Compound  Symmetry  Case  Method  Remark  E_vac − E_VBM [eV]  lab value
ordered In0.5Ga0.5Se  P63mc  free-standing 2D crystal, 3-layer-thick film  r²SCAN+D4  doubtful  6.01  -
InBP2  R3m  (11-20) surface, 3.7 Å film  PBEsol  -  5.40  -
2H-GaAs(10-10)  -  3.5-Å-thick slab  PBEsol  -  5.32  GaAs (F-43m): ionisation energy 5.5 eV (photoemission threshold)
Bi2Te3 (bismuth telluride)  R-3m  free-standing 2D crystal, 3-layer-thick film  r²SCAN+rVV10  -  5.24  Bi2Te3 (R-3m): ionisation energy 5.3 eV (photoemission threshold)
InBi intermetallic  -  slab model of the (110) surface, ~10 Å thick, outermost Bi replaced by As  r2SCAN  -  4.77  -
rock-salt CsCl  Fm-3m  (110) surface, 4.9 Å film  r²SCAN+rVV10  -  5.96  CsCl (Pm-3m): ionisation energy 7.71 eV (photoelectric threshold)
AlBr3 (aluminum bromide)  C2/m  free-standing 2D crystal, 3-layer-thick film  PBE+D3(BJ)  -  6.90  -
SnO2 (tin oxide)  -  slab model of the (001) surface, thickness t ≈ 8 Å  PBEsol  -  7.29  -
wurtzite ZnS(10-10)  P63mc  9.8-Å-thick slab  PBE+D3  -  5.92  ZnS (phase not stated): ionisation energy 7.5 eV (photothreshold)
Ga2AlP3 (gallium aluminum phosphide)  Imm2  (100) face, 5.8-Å-thick slab  HSE06@PBE  -  5.97  -
Bi2Te2S  R-3m  free-standing 2D crystal, 1L nanosheet  r2SCAN  -  5.60  -
ZrSn2S6 (zirconium tin sulfide)  -  free-standing 2D crystal  SCAN  -  7.02  -
ordered Sn0.5Si0.5O2(010)  P21212  7.4-Å-thick slab  r²SCAN+rVV10  -  7.32  -
perovskite BaZrS3  Pnma  (100) surface, 3.5 Å film  PBEsol  -  4.79  -
Bi2O2Se(101)  I4/mmm  7.4-Å-thick slab  PBEsol  -  4.76  Bi2O2Se (I4/mmm): ionisation energy 5.1 eV (n-type, valence band level)
argutite (GeO2)  -  (001) face, 7.2-Å-thick slab  PBEsol  -  7.03  -
Hf2ZrS3Se3  Cm  free-standing 2D crystal, 1L nanosheet  r2SCAN  -  6.05  -
CdSb (cadmium antimonide)  Pbca  (001) face, 8.7-Å-thick slab  PBEsol  -  4.46  -
chalcopyrite CuAlTe2(110)  -  4.2-Å-thick slab  PBE+D3(BJ)  -  5.40  -
wolframite-type ScTaO4(001)  -  7.7-Å-thick slab  PBE  -  6.47  -
Hg2SSe  Cm  (010) surface, 10.6 Å film  PBEsol  -  5.46  -
Sc3In2AlN6 (scandium indium aluminum nitride)  C2/m  (100) face, 9.5-Å-thick slab  revPBE  -  3.62  -
CoCl2  P-3m1  sheet, 2 layers  revPBE  -  5.82  -
GeSb2Se4  R3m  free-standing 2D crystal, 1L nanosheet  rev-vdW-DF2  doubtful  5.04  -
YAlInN3 (yttrium aluminum indium nitride)  P3m1  (11-20) face, 8.1-Å-thick slab  PBE  -  3.65  -
ScAlO3 (scandium aluminum oxide)  R3m  (11-20) face, 11.2-Å-thick slab  PBEsol  -  6.36  -
InAl2P3 (indium aluminum phosphide)  I-4m2  (100) face, 4.0-Å-thick slab  optB88-vdW  -  5.95  -
K4HfCS6(010)  Imm2  17.0-Å-thick slab  rSCAN  -  4.83  -
InGaSb2  Pmn21  (100) surface, 4.5 Å film  PBE  -  4.82  -
ZnSnO3 (zinc tin oxide)  C2/m  (100) face, 19.0-Å-thick slab  HSE06@PBE  -  7.60  -
Ga2O3  -  (0001) film, about 9 Å thick, with Sc for the outermost Ga  PBE  -  3.84  -
InGaNSb(11-20)  P3m1  7.8-Å-thick slab  PBEsol  -  4.56  -